Computed values

PBE0-D3(BJ)//ωB97X-D3(BJ) run on the gas-phase dissociative ionization e⁻ + GeF3I → GeF3⁺ + I + 2 e⁻ (remark: not checked against measurements) finished: 0 K thermochemical limit for the reaction = 12.88 eV
B2GP-PLYP-D3(BJ)//ωB97X-D3(BJ) run on dissociative electron capture by gaseous RhH(PF3) to give Rh(PF3) + H⁻ (remark: not checked against measurements) finished: 0 K thermochemical limit for the reaction = 2.21 eV
B2GP-PLYP-D3(BJ)//ωB97X-D3(BJ) run on the gas-phase dissociative electron attachment e⁻ + AlHBr2 → AlHBr + Br⁻ (remark: not checked against measurements) finished: 0 K thermochemical limit for the reaction = 1.04 eV
ωB97M-V//ωB97X-D3(BJ) run on the gas-phase dissociative ionization e⁻ + AlCl2(SMe) → AlCl(SMe) + Cl⁺ + 2 e⁻ (remark: not checked against measurements) finished: 0 K thermochemical limit for the reaction = 18.06 eV
r²SCAN-D4//ωB97X-D3(BJ) run on the gas-phase dissociative ionization e⁻ + GeF4(PMe3) → GeF4 + PMe3⁺ + 2 e⁻ (remark: not checked against measurements) finished: 0 K thermochemical limit for the reaction = 8.50 eV
ωB97M-V//ωB97X-D3(BJ) run on reaction TaCl2Br(g) + e⁻ → TaCl2⁺(g) + Br⁻(g) + e⁻ (remark: not checked against measurements; a ground state's spin is unsure) finished: 0 K thermochemical limit for the reaction = 8.53 eV
ωB97M-V//ωB97X-D3(BJ) run on gas-phase electron-impact dissociative ionization e + MoCl(CO) → MoCl⁺ + CO + 2e (remark: not checked against measurements) finished: 0 K thermochemical limit for the reaction = 9.33 eV
PBE0-D3(BJ)//ωB97X-D3(BJ) run on gas-phase SiH3⁺ formation via e⁻ + Sc(SiH3)3 → Sc(SiH3)2 + SiH3⁺ + 2e⁻ (remark: not checked against measurements; an electronic state is unsure) finished: 0 K thermochemical limit for the reaction = 10.43 eV
PBE0-D3(BJ)//ωB97X-D3(BJ) run on gas-phase ion-pair formation e⁻ + GeMe3(OiPr) → GeMe2(OiPr)⁺ + CH3⁻ + e⁻ (remark: not checked against measurements) finished: 0 K thermochemical limit for the reaction = 9.55 eV
PBE0-D3(BJ)//ωB97X-D3(BJ) run on gas-phase DI channel e⁻ + MoOBr4 → 2e⁻ + MoBr4⁺ + O (remark: not checked against measurements) finished: 0 K thermochemical limit for the reaction = 12.78 eV
r²SCAN-D4//ωB97X-D3(BJ) run on PtCl(CO)⁻ + CO⁺ ion-pair channel of gas-phase PtCl(CO)2 under electron impact (remark: not checked against measurements) finished: 0 K thermochemical limit for the reaction = 11.57 eV
CCSD(T)//ωB97X-D3(BJ) run on ZnBr⁻ + Cl dissociation channel of electron attachment to an isolated ZnClBr molecule (remark: not checked against measurements) finished: 0 K thermochemical limit for the reaction = 2.20 eV
ωB97M-V//ωB97X-D3(BJ) run on VO⁻ + H dissociation channel of electron attachment to an isolated V(O)H molecule (remark: not checked against measurements) finished: 0 K thermochemical limit for the reaction = 1.46 eV
ωB97M-V//ωB97X-D3(BJ) run on gas-phase dissociative electron attachment e⁻ + SiH3(NEtMe) → SiH2(NEtMe) + H⁻ (remark: not checked against measurements) finished: 0 K thermochemical limit for the reaction = 3.03 eV
B2GP-PLYP-D3(BJ)//ωB97X-D3(BJ) run on gas-phase DI channel e⁻ + SeOBr2 → 2e⁻ + SeBr2⁺ + O (remark: not checked against measurements) finished: 0 K thermochemical limit for the reaction = 12.42 eV
ωB97M-V//ωB97X-D3(BJ) run on SiF2⁻ + CF3⁺ ion-pair channel of gas-phase Si(CF3)F2 under electron impact (remark: not checked against measurements) finished: 0 K thermochemical limit for the reaction = 10.01 eV